compound	case	theory	remark	interaction energy (1.1 Å apart) [eV]	interaction energy (1.2 Å apart) [eV]	interaction energy (1.3 Å apart) [eV]	interaction energy (1.4 Å apart) [eV]	interaction energy (1.5 Å apart) [eV]	interaction energy (1.6 Å apart) [eV]
isolated neutral La–Ta atom pair	lowest electronic state found, relative to the separated-atom limit	scalar-relativistic ωB97M-V	not checked against measurements; lacks spin-orbit coupling, which matters here	193.1	124.7	80.26	51.24	31.70	18.92